formula; space group; system; functional; remark; result
amorphous In-Ga-Zn oxide (In:Ga:Zn = 2:3:1); -; "O atom (bonded to 2 Ga and 1 Zn; 3.95 Å from the defect) at an O vacancy (charge +2; the missing O was bonded to 1 In, 1 Ga and 1 Zn; nearest metals Zn at 1.7 Å, Ga at 1.9 Å, In at 2.3 Å, Ga at 3.5 Å and Ga at 3.8 Å)"; r2SCAN meta-GGA; "such values missed their lab check; a learned potential made the glass"; "C_Q(¹⁷O) 4.28 MHz; ηQ 0.67"
otherwise H-covered Ge(001)-2×1; -; reaction CH3* + H* → CH4(g) (recombinative desorption) at neighbouring atoms of two dimers in one row (Ge-CH3 and Ge-H), 2.56 nm² cell; transition-state theory on HSE06-D3(BJ)//r2SCAN+rVV10 with a ωB97M-V cluster correction; r2SCAN+rVV10 missed its lab check on barriers; "base-10 logarithm of the barrier-crossing rate constant in s⁻¹ at 300 °C -12.0; base-10 logarithm of the barrier-crossing rate constant in s⁻¹ at 400 °C -8.2; base-10 logarithm of the barrier-crossing rate constant in s⁻¹ at 500 °C -5.5"
Ru(10-10) with 6.5 Cl per nm² on its terrace; -; etch step *RuOCl + *Cl → RuOCl2(g) (the Ru is an adatom, and takes Cl from the terrace), 0.92 nm² cell; r2SCAN+rVV10; "r2SCAN+rVV10's magnetism here may be an artefact; the saddle may be that of another motion"; ZPE correction to Ea -0.03 eV
adsorbate-free Ni(111) surface; -; ordered monolayer of the phosphonic acid C11H25O4P (R-PO(OH)2 → RPO3H* + ½ H2, R = 11-hydroxyundecyl), 3.85 molecules/nm², 1 per cell; optB88-vdW on rev-vdW-DF2 geometries; "not checked against measurements; noisy by about 0.05 eV"; work function of the bare surface 5.39 eV
amorphous 2:1:1 indium-gallium-zinc oxide; -; "Ga atom (with a share of the trapped electrons; neighbours O at 1.93, 1.93, 2.00 and 2.27 Å; nearest metal Ga at 2.56 Å; 1.59 Å from the defect) at an O vacancy (charge 0; the missing O was bonded to 1 In, 2 Ga and 1 Zn; nearest metals Ga at 1.6 Å, Ga at 1.6 Å, In at 2.2 Å, Zn at 2.4 Å and In at 3.7 Å)"; HSE06 ΔSCF on r2SCAN geometries; "not checked against measurements; a learned potential made the glass"; Ga 2p BE shift vs. mean Ga BE of the defect-free film 0.12 eV
zircon (ZrSiO₄); -; F incorporated on the O sublattice paired with N incorporated on the O sublattice, charge +1, spin 1/2, about Cs symmetry, nucleus: O with 1 Si at 1.63 Å and 2 Zr at 2.12 to 2.33 Å, 2.99 Å from the atom with the most spin, mean of 2 alike; DD-PBE0 on HSE06 geometries; -; "a_iso(¹⁷O) -3.63 MHz; ¹⁷O anisotropic HFCC A_aniso (A∥ = A_iso + 2A_aniso) -2.05 MHz; ¹⁷O quadrupolar coupling constant CQ -2.90 MHz; Voronoi spin population of the atom 0.011 electrons"
the reaction MoBr* → Mo* + Br* on Si-terminated hexagonal MoSi2(10-11); -; -; harmonic transition-state theory on rev-vdW-DF2; "this method missed its lab check on barriers; the surface itself rearranges; no saddle, and the path may rise further"; log10 of the reverse rate coefficient in s⁻¹ per surface site at 300 °C, for unit coverages of the reacting species 12.4
monoclinic HfO₂; P2₁/c; Si incorporated on the Hf sublattice paired with Sr incorporated on the Hf sublattice, charge -1, spin 1/2, about C1 symmetry, nucleus: Sr with 7 O at 2.27 to 2.61 Å, part of the defect, 4.41 Å from the atom with the most spin; DD-PBE0 on HSE06 geometries; "this charge is never the stable one; the sign means little, as η is near 1"; nuclear quadrupole coupling constant of ⁸⁷Sr -97.0 MHz
amorphous In-Ga oxide (In:Ga = 2:1); -; "O atom (bonded to 3 In and 1 Ga; 3.55 Å from the defect) at an O vacancy (charge 0; the missing O was bonded to 2 In and 1 Ga; nearest metals Ga at 1.6 Å, In at 1.9 Å, In at 2.6 Å, Ga at 3.1 Å and In at 3.6 Å)"; r2SCAN meta-GGA; "not checked against measurements; a learned potential made the glass; with the core hole its sign may differ"; "initial-state contribution to the O 1s binding energy shift from the average over O atoms in the defect-free film -0.16 eV; change in the atom's initial-state O 1s binding energy on introducing the defect 0.05 eV"
reaction Cu(acac)2(g) + 4 Al(CH3)3(g) → CuAl2(s) + 2 Al(acac)(CH3)2(g) + 8 CH3(g); -; acac: acetylacetonate; r2SCAN+rVV10//rev-vdW-DF2; this method missed its lab check, putting depositions too far uphill; "electronic energy change of the reaction, ΔE 7.24 eV; reaction free energy at 200 °C with each gas at 1 bar 3.68 eV; reaction free energy at 300 °C with each gas at 1 bar 3.06 eV; reaction free energy at 400 °C with each gas at 1 bar 2.45 eV"
clean (110) facet of InAs; -; etch step CHF3(g) → CHF2 (on 1 As) + F (on 1 In) (CHF3 breaking its C-F bond), A_cell = 1.57 nm²; RPBE//r2SCAN+rVV10; not checked against measurements; "Ea (from the adsorbed state) 1.51 eV; barrier height relative to the separated reactants 1.62 eV; Ea,rev 1.59 eV; effective activation energy Ea,eff (greatest rise from any state to any later state) 1.62 eV"
amorphous InZnO_x (In/Zn = 2/1); -; "In atom (bonded to 5 O; 3.73 Å from the defect) at an O vacancy (charge +2; the missing O was bonded to 3 In and 1 Zn; nearest metals Zn at 2.0 Å, In at 2.4 Å, In at 2.5 Å, In at 2.6 Å and In at 3.3 Å)"; r2SCAN meta-GGA; "such values missed their lab check, which had only other elements; a learned potential made the glass"; "¹¹⁵In NMR quadrupolar coupling parameter C_Q -247 MHz; ηQ 0.23"